Calculated properties

formula, case, theory, remark, result
"polar orthorhombic (Pca21) Hf0.5Zr0.5O2 with La on 6.25% of the cation sites, Ga on 6.25% of the cation sites and compensating vacancies on 3.12% of the O sites", "stress-free, one quasi-random Hf14Zr14La2Ga2O62 cell, uniform polarization reversal with the polar and spacer layers swapping roles", HSE06 on r2SCAN+rVV10 geometries, not checked against measurements, polarization reversal barrier 22.9 meV per formula unit
"calcium-doped Hf0.5Zr0.5O2 in the polar Pca2_1 phase, Ca on 9.38% of cation sites with compensating V_O on 4.69% of O sites", "no applied stress, one quasirandom Zr15Hf14Ca3O61 supercell, single-domain homogeneous reversal, Pbcm-mediated, O crossing from one side of the cation planes to the other", DFT-r2SCAN, not checked against measurements; a more distorted form of the stress-free polar phase is lower, polarization reversal barrier 133.9 meV per formula unit; E_reversed − E_initial (dopants fixed in place) -8.1 meV per formula unit; Psp (half the switching charge along c) 72.2 μC/cm2